DFT results

According to DFT-PBEsol, a neutral missing In atom (v(In)) (site 2 of 5) in In₅Ga₂Te₅Se₂ (P1, No. 1) (42-atom supercell) has a density of states within about 0.4 eV of the Fermi level of 0.370 states/eV per atom. At the DFT-PBEsol level, a (001)-oriented CrCo₂ surface (Cmcm, No. 63) (5.9 Å slab) (remark: doubtful) shows a mean distance to the nearest neighbour of 2.372 Å, a distance between the film's outermost nuclei of 3.899 Å and a shortest distance between two atoms of 2.348 Å.